Calculations on an O atom (bonded to 2 In, 1 Ga and 1 Zn; 3.85 Å from the defect) at interstitial H (charge -1; as H on metal; nearest metals In at 1.9 Å, Zn at 2.1 Å, Ga at 2.1 Å, Zn at 2.3 Å and In at 3.1 Å) in amorphous InGaZnO4 with HSE06 on r2SCAN geometries (remark: such values missed their lab check; a learned potential made the glass; usually not the lowest form at this charge) yield a ¹⁷O C_Q of -3.43 MHz.